Computed values

| Crystal | Space group | System | Method | Remark | Theoretical shear strength at the first true-stress peak [GPa] | Theoretical shear strength normalised by the shear modulus |
|---|---|---|---|---|---|---|
| Nb | Im$\bar{3}$m | in shear on (110) along [001], other stresses relaxed | r²SCAN | this method missed its lab check; the structure may change to another form before the highest stress; in r2SCAN an instability sets in before the peak | 16.2 | 1.504 |